{"compound": "cubic Sc6In2O", "space_group": "Fm-3m", "method": "WC", "remark": "doubtful: it includes the strain energy of another functional's geometry", "formation energy [eV per atom]": -1.05}
{"compound": "tetragonal CaMgCu", "space_group": "P4/nmm", "system": "(100) surface, 12.7 Å film", "method": "r2SCAN meta-GGA", "surface energy [J/m²]": 0.80}
{"compound": "SrPt2B", "space_group": "P3212", "system": "C substituting for B, 1 in 9", "method": "HSE06 hybrid DFT", "substitution energy [eV]": 1.58}
{"compound": "FrRbK2Br2Cl2", "space_group": "P2/m", "method": "PET-MAD-S 1.6 (machine-learned potential)", "bulk modulus [GPa]": 14}
{"compound": "tetragonal Ti2Co3Ni4Al5", "space_group": "P4mm", "method": "AM05", "density of states within about 0.4 eV of the Fermi level [states/eV per atom]": 0.711}
{"compound": "tetragonal Sr4CaO5", "space_group": "I4/m", "method": "rigid-ion Morse (force field)", "remark": "without LO-TO splitting", "highest zone-center phonon [cm⁻¹]": 436}
{"compound": "tetragonal CdZn4SSe4", "space_group": "I-4m2", "method": "DD-r2SCANH", "calculated widest gap near the Fermi level [eV]": 2.615, "calculated gap between filled and empty levels [eV]": 2.615}
{"compound": "Cu2ZnSnS4", "space_group": "Pmn21", "system": "Cd substituting for Zn, 1 in 4", "method": "HSE06 hybrid DFT", "calculated gap between filled and empty levels [eV]": 1.206}